DFT results

* In4P3Sb (Cm): PBEsol isotropic shear modulus μ (Hill approximation) 28.09 GPa, modulus of elasticity (Hill average) 72.66 GPa, Poisson's ratio from the Hill-averaged bulk and shear moduli 0.294, HV (empirical estimate) 4.241 GPa, polycrystalline longitudinal sound velocity 4.346 km/s, isotropic aggregate VS 2.349 km/s
* Mo4S4SeTe3 (#6), (001) in-plane biaxial strain of +0.5%: PBE+D3(BJ) mh* (harmonic average over directions) 1.154 mₑ, strain-induced change in total energy 0.572 meV atom⁻¹, direction-averaged in-plane stress σip (positive for tension) 1.025 GPa
* CrCTe (#31): PBE density of states N(E) averaged over approximately EF ± 0.2 eV 0.344 states/eV per atom, spin polarisation in the vicinity of the Fermi level 65.25 %, largest local magnetic moment (spin contribution) 2.337 Bohr magnetons
* CoNiO2 (#166), -3.6% biaxial strain parallel to (0001), zero out-of-plane strain: PBE density of states N(E) averaged over approximately EF ± 0.2 eV 0.549 states/eV per atom, ⟨vF⟩ 1.541 10⁵ m/s, spin polarisation in the vicinity of the Fermi level -99.88 %, largest local magnetic moment (spin contribution) 2.319 Bohr magnetons, strain-induced change in total energy 31.91 meV atom⁻¹, direction-averaged in-plane stress σip (positive for tension) -16.37 GPa
* Sr8VGe2O14 (C2): PBE+U net magnetic moment μ 0.04 μB per atom
* Fe2PBi (#187): LAK density of states N(E) averaged over approximately EF ± 0.2 eV 0.723 states/eV per atom, ⟨vF⟩ 4.046 10⁵ m/s, spin polarisation in the vicinity of the Fermi level -30.03 %, largest local magnetic moment (spin contribution) 2.592 Bohr magnetons
* matlockite (PbFCl) (#129): PBE static relative permittivity 63.1
* SbNiTe3 (#12), under 4.5 GPa: LDA density of states N(E) averaged over approximately EF ± 0.2 eV 0.538 states/eV per atom
* WNbC (R3m), on the lattice of WMoC: LDA computed E_gap 0.00 eV
* Ca2CoO3F (#67): PBE+U largest local magnetic moment (spin contribution) 2.920 Bohr magnetons
* In3P2As (#119), (100) in-plane biaxial strain of +1.6%: r2SCAN volume per atom 27.2 A^3/atom
* MgSn2CdS4 (#65): LAK density of states N(E) averaged over approximately EF ± 0.2 eV 0.106 states/eV per atom
* Al2GaBNAs3 (#38): PBEsol formation energy from the elements -0.29 eV/atom
* GaAlSe3 (#12), under 0.5 GPa: PBE computed Eg^dir 0.189 eV
* Al2GaBAs4 (#111), (001) in-plane biaxial strain of +2.4%: PBEsol volume per atom 20.9 A^3/atom
* Al2TeSe, isolated sheet: PBEsol CBM effective mass 0.43 mₑ